| compound | symmetry | method | result | measured |
|---|---|---|---|---|
| Cs3UF7 | Cm | r2SCAN+U | magnetisation μ_0M 0.089 T | - |
| triclinic Sr3Co2AmO8 | P1 | r2SCAN+U | magnetisation μ_0M 0.58 T; DOS spin polarization at E_F 100 % | - |
| tetragonal Ti5Fe4Co | P4/mmm | DFT (r2SCAN) | magnetisation μ_0M 0.10 T; DOS spin polarization at E_F 54 % | - |
| orthorhombic Sr12MgZn5 | Immm | DFT (r2SCAN) | magnetisation μ_0M 0.00 T; DOS spin polarization at E_F -5 % | - |
| trigonal CsCaPuBr6 | P-31c | r2SCAN+rVV10 | magnetisation μ_0M 0.16 T | - |
| tetragonal Fe2Rh4ZnGa | P4/mmm | DFT (r2SCAN) | magnetisation μ_0M 0.99 T; DOS spin polarization at E_F 44 % | - |
| cubic InW4Se8 | F-43m | DFT (r2SCAN) | magnetisation μ_0M 0.042 T | - |
| spinel CuCr2Te4 | - | r2SCAN+rVV10 | magnetisation μ_0M 0.37 T; DOS spin polarization at E_F 39 % | saturation moment per atom = 0.704 μB (spinel, 4 K) |